First-principles data

At the r²SCAN+rVV10 with HSE06 band edges level, an As vacancy in MgCdSn$_2$As$_4$ (I$\bar{4}$) (remark: further charges may be stable) shows a unpaired electrons (charge +1) of 0.00, a unpaired electrons (charge 0) of 1 and a unpaired electrons (charge -1) of 0.00.
At the r²SCAN+rVV10 with HSE06 band edges level, Ti on Li's site in Li3TlTiS4 (P-43m) shows a unpaired electrons (charge +3) of 0.00, a unpaired electrons (charge +2) of 1, a unpaired electrons (charge +1) of 2 and a unpaired electrons (charge -1) of 0.00.
At the r²SCAN+rVV10 with HSE06 band edges level, a Fe-for-Zn substitution in ZnIn$_2$Se$_2$S$_2$ (P1) shows a unpaired electrons (charge +1) of 5 and a unpaired electrons (charge 0) of 4.
At the r²SCAN with HSE06 band edges level, Zn at an interstitial site in diamond cubic elemental silicon (Fd$\bar{3}$m) (remark: further charges may be stable) shows a unpaired electrons (charge +1) of 1 and a unpaired electrons (charge 0) of 0.00.
At the r²SCAN with HSE06 band edges level, a Mg vacancy in Mg$_3$WN$_4$ (Pmn2$_1$) (site 2a at 0 0.16 0) shows a unpaired electrons (charge -1) of 1 and a unpaired electrons (charge -2) of 0.00.
According to r²SCAN with HSE06 band edges, a Ge vacancy in strontium metagermanate (P$\bar{1}$) (site 2i at 0.25 0.79 0.71) has a unpaired electrons (charge +2) of 0.00, a unpaired electrons (charge +1) of 1, a unpaired electrons (charge 0) of 0.00, a unpaired electrons (charge -1) of 1, a unpaired electrons (charge -2) of 0.00 and a unpaired electrons (charge -3) of 1.
At the r²SCAN with HSE06 band edges level, N on Se's site in Cu2ZnSiSe4 (Pmn21) (site 2a at 0 0.68 0.35) (remark: further charges may be stable) shows a unpaired electrons (charge 0) of 1 and a unpaired electrons (charge -1) of 0.00.
At the r²SCAN+rVV10 with HSE06 band edges level, O on Sb's site in CsK2Sb (Fm-3m) shows a unpaired electrons (charge +1) of 0.00 and a unpaired electrons (charge 0) of 1.
At the r²SCAN+rVV10 with HSE06 band edges level, a N-for-S substitution in Ga$_2$TeS$_2$ (I4$_1$md) (remark: further charges may be stable) shows a unpaired electrons (charge 0) of 1 and a unpaired electrons (charge -1) of 0.00.
At the r²SCAN with HSE06 band edges level, an O-for-As substitution in PtSi$_3$As$_2$ (P1) (site 1a at 0.94 0.56 0.59) shows a unpaired electrons (charge +1) of 0.00, a unpaired electrons (charge 0) of 1 and a unpaired electrons (charge -1) of 0.00.
At the r²SCAN with HSE06 band edges level, a S vacancy in KPt$_2$S$_3$ (R$\bar{3}$m) shows a unpaired electrons (charge +2) of 0.00, a unpaired electrons (charge +1) of 1, a unpaired electrons (charge 0) of 0.00 and a unpaired electrons (charge -1) of 1.
At the r²SCAN+rVV10 with HSE06 band edges level, a F-for-S substitution in CsCuS$_4$ (P2$_1$2$_1$2$_1$) (site 4a at 0.18 0.9 0.1) shows a unpaired electrons (charge +1) of 0.00, a unpaired electrons (charge 0) of 1 and a unpaired electrons (charge -1) of 0.00.
At the r²SCAN with HSE06 band edges level, the O self-interstitial in NaY(PO$_4$)F (C2/m) (remark: further charges may be stable) shows a unpaired electrons (charge +2) of 0.00, a unpaired electrons (charge +1) of 1, a unpaired electrons (charge 0) of 0.00 and a unpaired electrons (charge -2) of 0.00.
At the r²SCAN with HSE06 band edges level, C on O's site in Pr2(HPO3)3·H2O (P21/c) (site 4e at 0.34 0.12 0.8) shows a unpaired electrons (charge +4) of 0.00, a unpaired electrons (charge +2) of 0.00, a unpaired electrons (charge +1) of 1, a unpaired electrons (charge 0) of 0.00 and a unpaired electrons (charge -2) of 0.00.
At the r²SCAN with HSE06 band edges level, a Zr vacancy in ZrRhSb (F$\bar{4}$3m) (remark: further charges may be stable) shows a unpaired electrons (charge +1) of 1, a unpaired electrons (charge 0) of 2, a unpaired electrons (charge -1) of 3, a unpaired electrons (charge -2) of 2, a unpaired electrons (charge -3) of 1 and a unpaired electrons (charge -4) of 0.00.
According to r²SCAN+rVV10 with HSE06 band edges, Mn on Bi's site in BiInTe2 (R3m) (remark: further charges may be stable; The perfect crystal gains by a distortion that a defect or a carrier set off in another calculation, so it is probably unstable at 0 K, and these numbers are for the undistorted form; Its formation energy is below zero at every Fermi level, so either the crystal takes up this defect in bulk, or a competing phase that would limit it isn't listed) has a unpaired electrons (charge -1) of 5.
According to r²SCAN with HSE06 band edges, an In-for-Cd substitution in CdPtGeO$_5$ (C2/c) (remark: further charges may be stable) has a unpaired electrons (charge +1) of 0.00 and a unpaired electrons (charge 0) of 1.
At the r²SCAN with HSE06 band edges level, an O vacancy in Mg$_4$Sb$_2$O$_9$ (P$\bar{3}$c1) (site 6f at 0.29 0 0.25) shows a unpaired electrons (charge +2) of 0.00, a unpaired electrons (charge +1) of 1, a unpaired electrons (charge 0) of 0.00 and a unpaired electrons (charge -1) of 1.
According to r²SCAN with HSE06 band edges, a S-for-N substitution in pyrite platinum dinitride has a unpaired electrons (charge +1) of 0.00 and a unpaired electrons (charge 0) of 1.
At the r²SCAN+rVV10 with HSE06 band edges level, a Zn-for-Cu substitution in KCuS (Pnma) shows a unpaired electrons (charge +1) of 0.00, a unpaired electrons (charge 0) of 1 and a unpaired electrons (charge -1) of 0.00.
According to r²SCAN with HSE06 band edges, an O vacancy in lithium ditungstate (P$\bar{1}$) (site 2i at 0.08 0.71 0.87) has a unpaired electrons (charge +2) of 0.00, a unpaired electrons (charge +1) of 1 and a unpaired electrons (charge 0) of 0.00.
At the r²SCAN+rVV10 with HSE06 band edges level, a Ti-on-Pb antisite in Pb$_2$Ti$_3$O$_8$ (C2/m) shows a unpaired electrons (charge +2) of 0.00 and a unpaired electrons (charge +1) of 1.
According to r²SCAN with HSE06 band edges, a P vacancy in alpha-iron tetraphosphide (P2$_1$/c) (site 4e at 0.35 0.11 0.15) (remark: further charges may be stable) has a unpaired electrons (charge +1) of 0.00, a unpaired electrons (charge 0) of 1, a unpaired electrons (charge -1) of 2 and a unpaired electrons (charge -2) of 1.
At the r²SCAN+rVV10 with HSE06 band edges level, a Zn vacancy in CdZnSe$_2$ (I$\bar{4}$2d) (remark: further charges may be stable) shows a unpaired electrons (charge +2) of 0.00, a unpaired electrons (charge -1) of 1 and a unpaired electrons (charge -2) of 0.00.
At the r²SCAN with HSE06 band edges level, a F-for-O substitution in HfZr$_3$O$_8$ (P1) (site 1a at 0.34 0.36 0.4) shows a unpaired electrons (charge +1) of 0.00, a unpaired electrons (charge 0) of 1 and a unpaired electrons (charge -1) of 0.00.
At the r²SCAN with HSE06 band edges level, an O-for-As substitution in Al$_2$AsP (P$\bar{4}$m2) shows a unpaired electrons (charge +1) of 0.00, a unpaired electrons (charge 0) of 1 and a unpaired electrons (charge -1) of 0.00.
According to r²SCAN with HSE06 band edges, an As-for-Ge substitution in In$_2$GeS$_4$ (Pnma) has a unpaired electrons (charge +1) of 0.00 and a unpaired electrons (charge 0) of 1.
At the r²SCAN+rVV10 with HSE06 band edges level, a H vacancy in prilocaine (P$\bar{1}$) (site 2i at 0.09 0.23 0.51) shows a unpaired electrons (charge +1) of 0.00, a unpaired electrons (charge 0) of 1 and a unpaired electrons (charge -1) of 0.00.
According to r²SCAN with HSE06 band edges, a Ca vacancy in Ca$_6$HfO$_8$ (Fm$\bar{3}$m) has a unpaired electrons (charge +1) of 1, a unpaired electrons (charge 0) of 0.00, a unpaired electrons (charge -1) of 1 and a unpaired electrons (charge -2) of 0.00.
According to r²SCAN with HSE06 band edges, a Cl-for-O substitution in BaWTeO$_5$F$_2$ (P2$_1$/c) (site 4e at 0.27 0.74 0.77) has a unpaired electrons (charge +1) of 0.00, a unpaired electrons (charge 0) of 1 and a unpaired electrons (charge -1) of 0.00.
At the r²SCAN with HSE06 band edges level, As vacancy in CuAl3As2Se2 (P-4m2) (remark: further charges may be stable) shows a unpaired electrons (charge +1) of 0.00, a unpaired electrons (charge -1) of 0.00 and a unpaired electrons (charge -2) of 1.
According to r²SCAN with HSE06 band edges, Ni on Si's site in 21R-SiC (R3m) (site 3a at 0 0 0.24) has a unpaired electrons (charge +2) of 0.00, a unpaired electrons (charge +1) of 1, a unpaired electrons (charge 0) of 2, a unpaired electrons (charge -1) of 3 and a unpaired electrons (charge -2) of 2.